Ca3SiO (Imma), P substituting for O, 1 in 6 by r2SCAN -> substitution energy E$_{sub}$ 6.17 eV
In2Al4P3Sb3 (P3m1), Cd substituting for In (next to 3 P and 1 Sb), 1 in 8 by HSE06 -> calculated widest band gap in the vicinity of the Fermi level 0.432 eV, calculated ε(lowest unoccupied) − ε(highest occupied) 0.000 eV
Ba$_{4}$Bi$_{2}$O (P2$_{1}$/m, monoclinic) by HSE06 -> calculated widest band gap in the vicinity of the Fermi level 0.950 eV, calculated ε(lowest unoccupied) − ε(highest occupied) 0.950 eV
CoPtSn$_{8}$ (C222, orthorhombic) by r2SCAN (remark: doubtful) -> mixing energy relative to PtSn$_{4}$ and CoSn$_{4}$ in the Ccce structure 6.462 meV/atom
NbRhCoGa (I-4m2, tetragonal), Sn substituting for Ga (SnGa), 12.5% Sn by HISS -> electronic DOS in a window of about ±0.4 eV centered on the Fermi energy 0.224 states/eV per atom
Rh$_{2}$Ni$_{2}$AsP (P4mm, tetragonal) by HSE06 -> electronic DOS in a window of about ±0.4 eV centered on the Fermi energy 0.108 states/eV per atom
BaAu3Si (R3m), (11-20) surface, 10.1 Å film by HSE03 (remark: doubtful: the cells may differ in a second way, such as a distortion that only some of them made, so their differences needn't come from the stated change) -> work function 3.81 eV
MgMnIn$_{4}$S$_{8}$ (R3m, rhombohedral), Sb substituting for S (SbS) (next to 3 In and 1 Mg), 1 in 16 by SCAN+rVV10 (remark: not the ground state; doubtful: it includes the strain energy of another functional's geometry) -> substitution energy E$_{sub}$ 3.21 eV
AlB2-type ScB2 (P6/mmm) by LDA -> electronic DOS in a window of about ±0.4 eV centered on the Fermi energy 0.296 states/eV per atom
Sr$_{2}$Mg$_{5}$In$_{3}$ (P-4m2, tetragonal), neutral Mg vacancy defect (VMg) (site 4 of 4), 30-atom cell, from the pure elements by SG4 (remark: doubtful: it includes the strain energy of another functional's geometry) -> formation enthalpy 0.60 eV
Ti2CrCo (P4/mmm), (110) surface, 4.2 Å film by PBEsol+DMFT -> calculated VBM–CBM gap 0.00 eV
B20 nickel monosilicide by r2SCAN -> electronic DOS in a window of about ±0.4 eV centered on the Fermi energy 0.320 states/eV per atom